Calculations on the second transition state in the aqueous cleavage of the Zn-O bond of Zn(OH)(H2O)2-OZn(OH)(H2O)2 (a cluster model of an oxide of In, Ga, Zn or Sn, such as IGZO or ITO) by HCl (3 further explicit waters, etchant at 1 mol/L, its parts already together, a path on which the metal first binds the new group; at this point: Zn-O breaks) with ωB97M-V/SMD//B3LYP-D4 yield a Wiberg bond order (WBO) of the zinc–oxygen bond to the leaving group of 0.05, an intrinsic atomic orbital (IAO) charge on the Zn center of 1.52 e and a leaving-oxygen IAO charge of -1.05 e.